polar orthorhombic (Pca21) Hf0.5Zr0.5O2 with Mg on 3.12% of the cation sites, compensating vacancies on 1.56% of the O sites and uncompensated vacancies on 1.56% of the O sites, stress-free, one quasi-random Zr16Hf15MgO62 cell, uniform polarization reversal with the polar and spacer layers swapping roles
functional: HSE06 on r²SCAN+rVV10 geometries
remark: not checked against measurements
switching barrier: 51.2 meV per formula unit

polar orthorhombic (Pca21) HfO$_2$ with Gd on 12.5% of the cation sites and compensating vacancies on 3.12% of the O sites, Hf$_{28}$Gd$_4$O$_{62}$ SQS (one configuration), (111) film strained biaxially by -2%, collective polarization reversal with role reversal of polar and spacer layers
functional: LDA
remark: not checked against measurements; includes an atom's hop to another site
switching barrier: 56.4 meV per formula unit
energy of the reversed state relative to the start, with the dopants left in place: 51.8 meV per formula unit
spontaneous polarization (half the charge switched along c): 46.7 μC/cm²

HfO$_2$:(Mg,W) in the polar Pca2₁ phase, on 3.12% and 3.12% of cation sites respectively, σ = 0, Hf$_{30}$MgWO$_{64}$ SQS (one configuration), homogeneous P reversal through P4_2/nmc
functional: r²SCAN+rVV10
remark: not checked against measurements; the tetragonal structure is no minimum here, so the path may pass by others
switching barrier: 75.1 meV per formula unit
energy of the reversed state relative to the start, with the dopants left in place: -1.3 meV per formula unit
spontaneous polarization (half the charge switched along c): 53.5 μC/cm²

polar orthorhombic (Pca21) Hf$_{0.5}$Zr$_{0.5}$O$_2$ with Sr on 3.12% of the cation sites and compensating vacancies on 1.56% of the O sites, (111) film, equibiaxial strain -1%, one SQS realization (Zr$_{16}$Hf$_{15}$SrO$_{63}$), lowest unconstrained path found for polarization switching in 32 f.u.
functional: r²SCAN+rVV10
remark: not checked against measurements
switching barrier: 40.2 meV per formula unit

polar orthorhombic (Pca21) Hf0.5Zr0.5O2 with Ti on 12.5% of the cation sites, (111) film at +2% biaxial strain, one quasi-random Hf14Zr14Ti4O64 cell, uniform polarization reversal with oxygen crossing the cation planes, through Pbcm
functional: r2SCAN
remark: not checked against measurements
switching barrier: 168.0 meV per formula unit
energy of the reversed state relative to the start, with the dopants left in place: 4.4 meV per formula unit
spontaneous polarization (half the charge switched along c): 86.9 μC/cm²

wurtzite-type Al$_{0.75}$Sc$_{0.25}$N with calcium substituted on 8.33% and zirconium on 8.33% of the cation sites, stress-free, single Al$_{28}$Sc$_{12}$Zr$_4$Ca$_4$N$_{48}$ special quasirandom structure, collective polarization reversal through the hexagonal-BN-like intermediate
functional: LDA
remark: not checked against measurements
switching barrier: 41.9 meV per formula unit
energy of the reversed state relative to the start, with the dopants left in place: 7.9 meV per formula unit
spontaneous polarization (half the charge switched along c): 97.4 μC/cm²

w-Zn$_{0.67}$Mg$_{0.33}$O with 4.17% Ge and 4.17% compensating vacancies on the cation sublattice, stress-free, single Zn$_{28}$Mg$_{16}$Ge$_2$O$_{48}$ special quasirandom structure, collective polarization reversal through the hexagonal-BN-like intermediate
functional: r2SCAN
remark: not checked against measurements
switching barrier: 32.1 meV per formula unit
energy of the reversed state relative to the start, with the dopants left in place: -2.8 meV per formula unit
spontaneous polarization (half the charge switched along c): 79.1 μC/cm²

substoichiometric polar Pca2_1 ZrO$_2$ with uncompensated oxygen vacancies occupying 3.12% of the O sublattice, (111)-oriented film under 0% in-plane biaxial strain, Zr$_{32}$O$_{62}$ cell, homogeneous polarization reversal in which the polar layers become spacers and the spacers become polar
functional: r2SCAN
remark: not checked against measurements
switching barrier: 42.4 meV per formula unit
energy of the reversed state relative to the start, with the dopants left in place: 14.1 meV per formula unit
spontaneous polarization (half the charge switched along c): 52.9 μC/cm²

wurtzite-type AlN with magnesium substituted on 16.7% and zirconium on 16.7% of the cation sites, (0001) film, equibiaxial strain -2%, one SQS realization (Al$_{32}$Mg$_8$Zr$_8$N$_{48}$), lowest unconstrained path found for polarization switching in 48 f.u.
functional: PBEsol
remark: not checked against measurements
switching barrier: 69.0 meV per formula unit

N-doped Pca2₁ Hf$_{0.5}$Zr$_{0.5}$O$_2$ with N substituting on 3.12% of the anion sublattice and compensating O vacancies on 1.56% of O sites, +2% biaxially strained (111) film, disorder represented by a single Hf$_{16}$Zr$_{16}$O$_{61}$N$_2$ SQS, concerted polarization flip via Pbcm as the oxygens pass between cations from one side of their plane to the other
functional: LDA
remark: not checked against measurements
switching barrier: 178.4 meV per formula unit
energy of the reversed state relative to the start, with the dopants left in place: 10.7 meV per formula unit
spontaneous polarization (half the charge switched along c): 69.8 μC/cm²

HfO$_2$:(Ca,W) in the polar Pca2₁ phase, on 6.25% and 6.25% of cation sites respectively, zero stress, single Hf$_{28}$Ca$_2$W$_2$O$_{64}$ SQS, lowest-energy unconstrained switching path found, 32 f.u. reversed
functional: LDA
remark: not checked against measurements
switching barrier: 37.1 meV per formula unit

w-Zn$_{0.67}$Mg$_{0.33}$O with 8.33% Al and 4.17% compensating vacancies on the cation sublattice, stress-free, single Zn$_{26}$Mg$_{16}$Al$_4$O$_{48}$ special quasirandom structure, collective polarization reversal through the hexagonal-BN-like intermediate
functional: r2SCAN
remark: not checked against measurements
switching barrier: 37.0 meV per formula unit
energy of the reversed state relative to the start, with the dopants left in place: 17.6 meV per formula unit

N-doped Pca2₁ ZrO$_2$ with N substituting on 3.12% of the anion sublattice and compensating O vacancies on 1.56% of O sites, (111) film at -2% biaxial strain, Zr32O61N2 cell, lowest unconstrained path found for polarization reversal in 32 formula units
functional: r2SCAN
remark: not checked against measurements
switching barrier: 23.6 meV per formula unit

wurtzite-type Al$_{0.67}$Sc$_{0.33}$N with zinc substituted on 8.33% and titanium on 8.33% of the cation sites, zero stress, single Al$_{24}$Sc$_{16}$Ti$_4$Zn$_4$N$_{48}$ SQS, lowest-energy unconstrained switching path found, 48 f.u. reversed
functional: HSE06 on r²SCAN+rVV10 geometries
remark: not checked against measurements
switching barrier: 39.6 meV per formula unit

wurtzite-type AlN with strontium substituted on 12.5% and tin on 12.5% of the cation sites, zero stress, single Al$_{36}$Sr$_6$Sn$_6$N$_{48}$ SQS, lowest-energy unconstrained switching path found, 48 f.u. reversed
functional: r²SCAN+rVV10
remark: not checked against measurements
switching barrier: 68.5 meV per formula unit

polar orthorhombic (Pca21) ZrO$_2$ with Ga on 6.25% of the cation sites and compensating vacancies on 1.56% of the O sites, Zr$_{30}$Ga$_2$O$_{63}$ SQS (one configuration), (001) film strained biaxially by -1%, collective polarization reversal with role reversal of polar and spacer layers
functional: r2SCAN
remark: not checked against measurements
switching barrier: 27.4 meV per formula unit
energy of the reversed state relative to the start, with the dopants left in place: 23.5 meV per formula unit
spontaneous polarization (half the charge switched along c): 42.8 μC/cm²

ZrO$_2$:(Al,Ta) in the polar Pca2₁ phase, on 6.25% and 6.25% of cation sites respectively, 0% biaxially strained (001) film, disorder represented by a single Zr$_{28}$Al$_2$Ta$_2$O$_{64}$ SQS, concerted polarization flip via Pbcm as the oxygens pass between cations from one side of their plane to the other
functional: r²SCAN+rVV10
remark: not checked against measurements
switching barrier: 134.1 meV per formula unit
energy of the reversed state relative to the start, with the dopants left in place: 2.4 meV per formula unit
spontaneous polarization (half the charge switched along c): 75.0 μC/cm²

wurtzite polymorph of ZnO with Se substituting for 4.17 of every 100 anions, no applied stress, Zn$_{48}$O$_{46}$Se$_2$ supercell, polarity inversion in 48 f.u. via the lowest-energy unconstrained route found
functional: LDA
remark: not checked against measurements
switching barrier: 63.8 meV per formula unit

wurtzite-type GaN with zinc substituted on 16.7% and zirconium on 16.7% of the cation sites, uniform switching path through layered-hexagonal, (0001) film, ε$_{biax}$ = 0%, one quasirandom Ga$_{32}$Zn$_8$Zr$_8$N$_{48}$ cell
functional: LDA
remark: not checked against measurements
switching barrier: 358.4 meV per formula unit
energy of the reversed state relative to the start, with the dopants left in place: -4.7 meV per formula unit
spontaneous polarization (half the charge switched along c): 123.2 μC/cm²

Gd–Si co-doped polar o-phase HfO$_2$ (Pca2_1) with Gd on 12.5% and Si on 6.25% of cation sites, compensated by vacancies on 3.12% of O sites, zero stress, single Hf$_{26}$Gd$_4$Si$_2$O$_{62}$ SQS, lowest-energy unconstrained switching path found, 32 f.u. reversed
functional: PBEsol
remark: not checked against measurements; the polar phase is strongly distorted; the path passes a structure below both polar states
switching barrier: 18.7 meV per formula unit

wurtzite-type AlN with strontium substituted on 4.17% and germanium on 4.17% of the cation sites, zero stress, single Al$_{44}$Sr$_2$Ge$_2$N$_{48}$ SQS, lowest-energy unconstrained switching path found, 48 f.u. reversed
functional: LDA
remark: not checked against measurements
switching barrier: 88.6 meV per formula unit

ZrO$_2$:(Ba,W) in the polar Pca2₁ phase, on 3.12% and 3.12% of cation sites respectively, stress-free, one Zr$_{30}$BaWO$_{64}$ SQS, homogeneous ferroelectric reversal, oxygen shifting across the cation planes via the Pbcm phase
functional: r2SCAN
remark: not checked against measurements
switching barrier: 132.0 meV per formula unit
energy of the reversed state relative to the start, with the dopants left in place: -0.9 meV per formula unit
spontaneous polarization (half the charge switched along c): 71.9 μC/cm²

wurtzite-type GaN with zinc substituted on 8.33% and titanium on 8.33% of the cation sites, (0001) film, equibiaxial strain -2%, one SQS realization (Ga$_{40}$Zn$_4$Ti$_4$N$_{48}$), lowest unconstrained path found for polarization switching in 48 f.u.
functional: r²SCAN+rVV10
remark: not checked against measurements
switching barrier: 116.3 meV per formula unit

polar orthorhombic (Pca21) HfO$_2$ with La on 6.25% of the cation sites and compensating vacancies on 1.56% of the O sites, -3% biaxially strained (111) film, disorder represented by a single Hf$_{30}$La$_2$O$_{63}$ SQS, concerted polarization flip via Pbcm as the oxygens pass between cations from one side of their plane to the other
functional: r²SCAN+rVV10
remark: not checked against measurements
switching barrier: 126.5 meV per formula unit
energy of the reversed state relative to the start, with the dopants left in place: 14.5 meV per formula unit
spontaneous polarization (half the charge switched along c): 63.0 μC/cm²
spontaneous polarization (normal to the film): 38.1 μC/cm²